| Compound | Space group | Case | Method | Remark | Result |
|---|---|---|---|---|---|
| monoclinic MgInSe₂I | P2/m | - | PBE+D3(BJ) | - | theoretical bandgap energy 0.51 eV |
| InAlPAs | P3m1 | on the lattice of InGaPAs | PET-MAD-S 1.6 (machine-learned potential) | - | lowest ω_opt(Γ) (< 0 if imaginary) 64.70 cm-1 |
| trigonal Hf₅NbC₄ | P3̄m1 | - | r2SCAN | doubtful: the k-mesh, or the interpolation on it, may be too coarse | electronic density of states near the Fermi level (within about 0.2 eV) 0.315 states/eV per atom |
| tetragonal CoCuIn₂ | P4/mmm | - | SevenNet-l3i5 (machine-learned potential) | not the ground state; doubtful: it relaxed to a cell whose proportions differ from the given one's by over 8% | heat of formation 0.12 eV per atom |